DFT results

At the LDA on r²SCAN+rVV10 geometries level, (111)-oriented polar orthorhombic HfO2 (space group Pca2_1) between short-circuited (0001)-oriented ruthenium electrodes (6 cation planes thick, hcp Ru strained to fit the film, abrupt single-domain model, polarization counted from cubic fluorite, polarized from bottom to top, with one O vacancy just above cation plane 5 from the bottom (by its place in the cubic fluorite), on a site that is fourfold in the bulk, one per 45 Å², neutral cell) (remark: not checked against measurements; includes a slide or shear of the stack) shows a vacancy formation energy (relative to O2 at 0 K, uncorrected) of 6.31 eV. At the harmonic transition-state theory on optB88-vdW//rev-vdW-DF2 level, the reaction Ru(dmpd)2* → Ru(CH3C(CH)CHC(CH2)CH3)(dmpd)* + H* on Ru(10-15) precovered with 11.8 H per nm² (1.69 nm² cell, dmpd: 2,4-dimethylpentadienyl) (remark: the same calculation in rev-vdW-DF2 missed its lab check on clean surfaces' barriers; an adsorbed state may be short-lived; may be too fast, as any rise to the separated fragments isn't counted) shows a log10 of the forward rate constant in s⁻¹ (200 °C) of 13.0, a log10 of the forward rate constant in s⁻¹ (300 °C) of 13.0 and a log10 of the forward rate constant in s⁻¹ (400 °C) of 13.0. According to HISS, a vacancy of C next to interstitial H in 4H-SiC [P63mc] (on the quasi-cubic site of C, net spin 1 μB at charge +2 and 0 μB at charge +1, in a metastable form at charge +2) (remark: one charge is never the lowest (negative U)) has a mass-weighted displacement ΔQ between the charge states (+2/+1) of 2.90 amu^½ Å and a largest displacement of an atom between the charge states (+2/+1) of 0.80 Å. According to ωB97M-V/C-PCM//B3LYP-D4, the aqueous cleavage of the Nb-N bond of NbO(OH)2-NHNbO(OH)2 (a cluster model of the oxidised surface of a nitride of Nb) by H3PO4 (3 further explicit waters, etchant at 1 mol/L, a path on which the metal first binds the new group) (remark: this method missed its lab check; the metal has fewer neighbors than in many solids, so may react far more easily than its film; the metal may hold too few waters; ωB97M-V's barriers on metals are below measured ones; forms with a further bridge, which can be much lower, were left out) has a Gibbs energy barrier at 25 °C (largest rise from the reactants or any minimum reached first) of 29.3 kJ/mol and a log10 of the Eyring rate per bond in s⁻¹ (25 °C, 1 mol/L of etchant) of 7.7. According to r2SCAN, vacancy-assisted gallium migration in hafnium nitride [No. 225] (N sublattice, paired with V_N, rich limits at the elemental references or the onset of spontaneous vacancy formation, other compounds not considered) (remark: this method missed its lab check; diffusion in real samples may be far faster) has an activation energy of diffusion with equilibrium vacancies (Hf-rich) of 3.22 eV and an activation energy of diffusion with equilibrium vacancies (N-rich) of 4.10 eV. At the HSE06 + one-dimensional multiphonon theory level, a vacancy of O in α-SnO [P4/nmm] (net spin 1 μB at charge +1 and 0 μB at charge 0) (remark: one charge is never the lowest (negative U); such values missed their lab check badly, and real capture can be far faster) shows a direct multiphonon capture cross-section at 300 K (hole capture at charge 0) of 1.4e-16 cm², a direct multiphonon capture cross-section at 150 K (hole capture at charge 0) of 1.2e-16 cm², a direct multiphonon capture cross-section at 450 K (hole capture at charge 0) of 1.3e-16 cm², a direct multiphonon capture coefficient at 300 K (hole capture at charge 0) of 9.3e-10 cm³/s and an activation energy of the capture cross-section near 300 K (hole capture at charge 0) of 0.00 eV. According to r²SCAN with semicore states, a Zn atom (bonded to 4 O at 1.86 to 2.02 Å) in amorphous 2:1:2 indium-gallium-zinc oxide (pristine structure from quench run 6) (remark: such values missed their lab check; a learned potential made the glass) has a quadrupole coupling C_Q of ⁶⁷Zn of -22.9 MHz. According to r²SCAN ΔSCF on r²SCAN+rVV10 geometries, a surface N atom (bonded to 2 H and Si, and to Si of the adsorbate; donating an H bond to N; level with the adsorbate-free surface's top heavy atom; one of 2 alike) beside intact adsorbed SiCl4 on NH2/NH-terminated β-Si3N4(10-10) with 4.5 NH2 nm⁻² and 4.5 NH nm⁻² (areal coverage of 0.76 per square nanometer) (remark: its lab check passed, but had no case like this) has a core-level N 1s binding energy (from the vacuum level of the adsorbate-free surface, calibrated to one measured line) of 403.35 eV, a core-level N 1s binding-energy shift (relative to the substrate's own line) of 2.00 eV, an initial-state part of the N 1s shift (relative to the substrate's own line) of 1.39 eV and a final-state (screening) part of the N 1s shift (relative to the substrate's own line) of 0.61 eV. At the r²SCAN+rVV10 level, the reaction Si-O + CH3OH → Si-OCH3 + H-O of one molecule with one Si-O bond in H-free a-SiO_xC_y with 9 at.% C (cell composition Si42C10O64) (selected typical bond: 1.66 Å, target Si coordination: 3 O and 1 C, leaving O coordination: 2 Si, bond angle at that O: 129°, reported for the reaction's final state) (remark: the glass is a bond-switching model) shows a distance from the attacked Si to the leaving O of 2.77 Å, a distance from the attacked Si to the molecule's O of 1.60 Å, a distance from the molecule's O to the transferred H of 3.27 Å and a distance from the leaving O to the transferred H of 0.97 Å. According to r²SCAN+rVV10, the band of the skeletal bend at C bonded to O and Ru (mixed with the skeletal bend at Ru bonded to six C and O; bend of OH bonded to Ru and Si; the 3rd highest in wavenumber of 3 such; one mode per cell) at the reacting site after the step Ru(chd)(CO)3 → Ru(chd)(CO)2* + CO (chd = 1,3-cyclohexadiene) on OH-terminated α-cristobalite SiO2(101) with 4.9 single Si-OH groups per nm² (in-plane cell area of 1.6 nm²) (remark: the product may have lower forms; less sure, as it couples to atoms that were held) has a share of the named motion in the band of 39 %. At the B3LYP-D4/C-PCM level, the third transition state in the aqueous cleavage of the B-N bond of B(NH2)(OH)-NHB(NH2)2 (a cluster model of boron nitride) by HF (3 further explicit waters, etchant at 1 mol/L, associative path; at this point: H transfer) shows a B-N distance (bond to the leaving group) of 1.625 Å and a magnitude of the imaginary frequency of 991 cm-1. At the r2SCAN level, extra F atom at an interstitial site near the amorphous Al2O3/amorphous InGaZnO4 interface (6.3 Å into the amorphous InGaZnO4 from interface 2, bonded to 2 In at charge +1, bonded to 2 In + 1 Zn at charge -1, Fermi level at the VBM of amorphous InGaZnO4, against F2 molecules) (remark: one site in one model; not checked against measurements) shows a formation energy (charge +1) of -2.12 eV and a formation energy (charge 0) of -1.31 eV. According to r²SCAN on HSE06 geometries, Sb on N's site in wurtzite AlN [P63mc] (charge +3, spin 3/2, about C3v symmetry, nucleus: N with 4 Al at 1.83 to 1.92 Å, 3.17 Å from the atom with the most spin, mean of 6 alike) (remark: the ground state is unsure) has a net spin on the atom (in its Voronoi cell) of 0.088 electrons. According to r²SCAN+rVV10 on rev-vdW-DF2 geometries, an ordered monolayer of the phosphonic acid C6H7O3P (R-PO(OH)2 → RPO3* + H2, R = phenyl) on pristine Ni(111) (molecular coverage 3.85 nm⁻², 2 per periodic cell) (remark: this kind of calculation missed its lab check; such changes were mostly too negative) has a change in work function on coating of -1.07 eV. At the PBE0-D3(BJ)/SMD//B3LYP-D4 with no outer waters level, the aqueous conversion of [Bi(C2H3O2)(OH)(H2O)4]⁺ (pentagonal pyramidal, singlet, ligand bound by 1 carboxyl O) to [Bi(C2H3O2)(OH)(H2O)3]⁺ (pentagonal pyramidal, singlet, ligand bound by 2 carboxyl O) (balanced by liquid water; ligand, in any protonation state: acetate) (remark: not checked against measurements) shows a standard Gibbs energy change at 25 °C of -11.2 kJ/mol. According to r²SCAN+rVV10, the band of the Si-O stretch of O bonded to Mo and Si (mixed with the antisymmetric Mo-O stretch of O bonded to Mo and Si; the lower in wavenumber of 2 such; one mode per cell) at the reacting site after the step O-H* + O-MoO2Cl* → (O)2MoO2* + HCl (earlier: MoO2Cl2 binds at O-H and loses Cl as HCl) on 2×1-reconstructed (100) face of silicon with each row consisting of identically oriented OH–Si–Si–H dimers (in-plane cell area of 1.2 nm²) (remark: the product may have lower forms) has a mean length of the stretching bonds of 1.685 Å, a Cartesian force constant between the bond's two atoms (along the bond) of 18.0 eV/Å² and a share of the named motion in the band of 72 %. At the r²SCAN ΔSCF on r²SCAN+rVV10 geometries level, an N atom (bonded to 2 N, and to Hf of the surface) of intact adsorbed benzotriazole on clean (-111) face of HfO2 in the monoclinic phase (areal coverage of 0.76 per square nanometer) (remark: its lab check passed, but had no case like this; at best metastable, as a reacted form is lower; less sure, as electrons probably drifted into a level that the hole pulls down) shows a core-level N 1s binding energy (from the vacuum level of the adsorbate-free surface, calibrated to one measured line) of 407.06 eV. At the ωB97M-V//ωB97X-D3(BJ) level, an intermediate of the gas-phase oxidative addition RuCl2(CO)2 + N2H4 → Ru(NH2)2Cl2(CO)2 (singlet, with both the old and the new bonds) (remark: not checked against measurements) shows an enthalpy at 298 K relative to the separated reactants of -207.0 kJ/mol. According to RPBE//rev-vdW-DF2, the reaction Si3H8* → SiH3SiH2* + SiH3* on Si-terminated CoSi2(111) precovered with 1.3 iPr-amd per nm² (1.49 nm² cell, iPr-amd: N,N'-diisopropylacetamidinate) (remark: a lower path, on which other bonds change too, may exist; only an estimate, as no saddle converged; the clean surface's cell may differ in width) has an energy of the transition state less that on the clean surface, both relative to the gas of 0.62 eV. According to r2SCAN, Ni_Ga in zinc blende gallium phosphide (μ_tot(q = -1) = 2 μB, μ_tot(q = -2) = 1 μB) (remark: such values missed their lab check) has a relaxation energy (charge -1, from the geometry of charge -2) of 0.16 eV, a Huang Rhys factor (charge -1, from the geometry of charge -2) of 8.1, an effective phonon energy (charge -1, along the -1/-2 configuration coordinate) of 18 meV, a relaxation energy (charge -2, from the geometry of charge -1) of 0.15 eV, a Huang Rhys factor (charge -2, from the geometry of charge -1) of 7.8 and an effective phonon energy (charge -2, along the -1/-2 configuration coordinate) of 18 meV. At the HSE06 on r²SCAN geometries level, α-Ga2O3 (R-3c) doped with Mo on 3.12% of the Ga sites (1.3×10²¹ cm⁻³) (neutral dopants in a periodic supercell, undoped r2SCAN lattice parameters, without SOC) (remark: not checked against measurements) shows a dopant scattering potential for electrons (rms matrix element times cell volume, between states 0.70 Å⁻¹ apart and 1.31 eV from the band edge) of 44 eV Å³. According to LC-ωPBE-D3(BJ)/SMD//B3LYP-D4, acid hydrolysis of the Zr–N bond by aqueous H3O⁺ in the ZrF3-NHZr(OH)3 cluster model of an oxidized zirconium nitride surface (reactants plus 3 explicit H2O, etchant conc. 1 M, hydrolysis route) (remark: this method missed its lab check; the metal has fewer neighbors than in many solids, so may react far more easily than its film; the metal may hold too few waters; ωB97M-V's barriers on metals are below measured ones; forms with a further bridge, which can be much lower, were left out) has a Gibbs energy barrier at 25 °C (largest rise from the reactants or any minimum reached first) of 67.8 kJ/mol and a log10 of the Eyring rate per bond in s⁻¹ (25 °C, 1 mol/L of etchant) of 0.9. According to PBEsol, Mg/Sn co-substituted GaN in the layered hexagonal phase, kept flat, with cation-site fractions of 12.5% and 12.5%, respectively (stress-free, Ga36Mg6Sn6N48 SQS supercell, one configuration) (remark: not checked against measurements) has an energy relative to the wurtzite phase of 351.1 meV per formula unit. According to RPBE//r²SCAN+rVV10, initially clean Rh(111) after adsorption of 4.0 Br atoms per nm² (surface area of 0.75 nm² per cell) (remark: r2SCAN+rVV10 missed its lab check on level shifts; r2SCAN+rVV10's magnetism here may be an artefact) has a work function of 4.57 eV and a change in work function from the unmodified surface of -0.42 eV. At the HSE06 level, Ag on Si's site in zinc-blende SiGe [F-43m] (an ordered alloy, charge 0, spin 1/2, about Cs symmetry, nucleus: Ag with 4 Ge at 2.47 to 2.54 Å, part of the defect, 2.53 Å from the atom with the most spin) (remark: not the lowest state that a search found; not HSE06's ground state; may be spin-contaminated; sensitive to the k-mesh) shows a net spin on the atom (in its Voronoi cell) of 0.139 electrons, a net s spin on the atom (in its PAW sphere) of -0.002 electrons, a net p spin on the atom (in its PAW sphere) of 0.022 electrons and a net d spin on the atom (in its PAW sphere) of 0.030 electrons. At the RPBE//rev-vdW-DF2 level, the Co(CO)4 + O → Co(CO)3 + CO2 reaction with all species adsorbed on Co(0001) (remark: this method puts whole depositions too far uphill; a ligand is bound by another atom than usual) shows a reaction energy (each species adsorbed separately) of 0.03 eV. According to PBE0-D3(BJ)/SMD//B3LYP-D4, Si-N bond breaking by acid hydrolysis (H3O⁺ in water, Si3N4 cluster model Si(OH)3-NHSi(NH2)3) (extra explicit waters: 3, etchant: 1 M, mechanism: associative) (remark: this method missed its lab check; the change with temperature is unreliable; ωB97M-V's Si-N barriers are far below those from measured etch rates) has a log10 of the Eyring rate per bond in s⁻¹ (80 °C, 1 mol/L of etchant) of 4.2 and a log10 of the Eyring rate per bond in s⁻¹ (160 °C, 1 mol/L of etchant) of 5.7. At the r2SCAN level, a free-standing (100) nanofilm (thickness 0.44 nm) of osmium monosilicide [No. 221] (thickness 3 atomic layers, two Si-terminated surfaces, T = 300 K, I ∥ [011]) (remark: not checked against measurements) shows a ballistic conductance per width of 4.64 G₀/nm, a ballistic conductance per cross-sectional area of 0.815 ×10¹⁵ S/m², a ratio to the bulk's ballistic conductance per area of 1.78 and a ratio to the bulk's conductivity (at the same constant relaxation time) of 0.994. At the LAK on r²SCAN geometries level, a Zn atom (bonded to 4 O at 1.88 to 2.22 Å) in amorphous 3:2:1 indium-gallium-zinc oxide (pristine structure from quench run 4) (remark: such values missed their lab check; a learned potential made the glass) shows a quadrupole coupling C_Q of ⁶⁷Zn of -28.3 MHz. At the ωB97M-V//ωB97X-D3(BJ) level, the gas-phase ligand exchange Ir(acac)(cod) + SiH(CH3)3 → IrH(cod) + Si(CH3)3(OC(CH3)(CHC(CH3)(O))) (acac: acetylacetonate, cod: 1,5-cyclooctadiene) (remark: not checked against measurements) shows a reaction enthalpy at 298 K of 141.4 kJ/mol, a Gibbs energy of reaction at 100 °C and 1 bar of 124.9 kJ/mol, a Gibbs energy of reaction at 200 °C and 1 bar of 120.8 kJ/mol, a Gibbs energy of reaction at 300 °C and 1 bar of 116.7 kJ/mol and a Gibbs energy of reaction at 400 °C and 1 bar of 112.6 kJ/mol. According to PBEsol ΔSCF on r²SCAN+rVV10 geometries, a C atom (bonded to H and 2 O) of intact adsorbed HCOOH on bare In0.5Ga0.5As (110) substrate (areal coverage of 0.69 per square nanometer) (remark: not checked against measurements; the alloy is an ordered stand-in; less sure, as electrons probably drifted into a level that the hole pulls down) has a core-level C 1s binding-energy shift (relative to C bonded to H and 2 O in gaseous HCOOH) of -2.62 eV. At the r2SCAN level, a free-standing 0.89 nm thick (0001) film of Re [P63/mmc] (4 atomic layers, 300 K, current along [11-20]) (remark: not checked against measurements) shows a ballistic conductance per width (Fermi level shifted by -0.2 eV) of 15.9 G₀/nm, a ballistic conductance per width (Fermi level shifted by -0.1 eV) of 15.2 G₀/nm, a ballistic conductance per width (Fermi level shifted by +0.1 eV) of 12.1 G₀/nm and a ballistic conductance per width (Fermi level shifted by +0.2 eV) of 11.9 G₀/nm.